Simulation summary

[r2SCAN ΔSCF on r2SCAN+rVV10 geometries] clean (100) surface of TiN, surface Ti atom (bonded to 5 N, and to C of the adsorbate; 0.1 Å below the adsorbate-free surface's top heavy atom; one of 4 alike) beside intact adsorbed CoCp(CO)2, adsorbed at an areal density of 0.86/nm² (remark: its lab check passed, but had no case like this; partly dissociated, with a bond stretched by over 18%): XPS chemical shift of Ti 2p3/2 from the substrate component = 0.18 eV, Ti 2p3/2 XPS shift due to initial-state effects, measured from the substrate's own peak = 0.27 eV, final-state (screening) contribution to the Ti 2p3/2 binding energy shift from the substrate line = -0.09 eV
[RPBE ΔSCF on r2SCAN+rVV10 geometries] clean (001)-oriented C54 TiSi2 surface, surface Ti atom (bonded to 8 Si, and to F of the adsorbate; 0.1 Å above the adsorbate-free surface's top heavy atom; one of 3 alike) beside reacted TaF5 (split into F4Ta (on Si and Ti) and F (on Ti)), adsorbed at an areal density of 0.64/nm² (remark: its lab check passed, but had no case like this; the thin slab distorts; the surface is metastable, as it has a lower form; other products may be lower): XPS chemical shift of Ti 2p3/2 from the substrate component = 0.75 eV
[HSE06 ΔSCF on r2SCAN+rVV10 geometries] TiO2(001) (anatase, hydroxylated, terminal OH at 4.7 nm⁻²), Ti atom (in Br2HOTi; bonded to O and 2 Br, and to 2 O of the surface) of the adsorbed product of the step O-TiBr3* + H2O → O-TiBr2(OH)* + HBr (earlier: TiBr4 binds at O-H and loses Br as HBr), adsorbed at an areal density of 0.78/nm² (remark: its lab check passed, but had no case like this; the real surface's full reconstruction is left out; the product may have lower forms; less sure for a transition metal in a compound): XPS chemical shift of Ti 2p3/2 from the substrate component = -0.86 eV